Calculated properties

1. monoclinic CoGaO3 [C2/m], temperature: 300: hybrid DFT (HSE06) lattice thermal conductivity along the c axis at 300 K (BTE, HSE06) 37.28 W/(m K)
2. SrCeCu2O4 [P2/m], temperature: 300, grain: 50: hybrid DFT (HSE06) lattice thermal conductivity along the c axis at 300 K (BTE, HSE06) 16.69 W/(m K), HSE06 lattice thermal conductivity for 50 nm grains normalized to the bulk value at 300 K 40 %
3. CuBO3 [Pnma], temperature: 300: hybrid DFT (HSE06) lattice thermal conductivity along the c axis at 300 K (BTE, HSE06) 3.64 W/(m K)
4. trigonal LaGaTeO6 [P312], temperature: 300: hybrid DFT (HSE06) lattice thermal conductivity along the c axis at 300 K (BTE, HSE06) 6.57 W/(m K)
5. Rb2Si4O9 [P-1], temperature: 300: hybrid DFT (HSE06) lattice thermal conductivity along the c axis at 300 K (BTE, HSE06) 0.91 W/(m K)
6. WSi4As2P4 [P-6m2], temperature: 300: HSE06+D3 lattice thermal conductivity along the c axis at 300 K (BTE, HSE06) 2.22 W/(m K)
7. orthorhombic AlAsO4 [Cmmm], temperature: 300: hybrid DFT (HSE06) lattice thermal conductivity along the c axis at 300 K (BTE, HSE06) 70.04 W/(m K)
8. LaNdAl2O6 [R32], temperature: 300, grain: 20: hybrid DFT (HSE06) lattice thermal conductivity along the c axis at 300 K (BTE, HSE06) 8.07 W/(m K)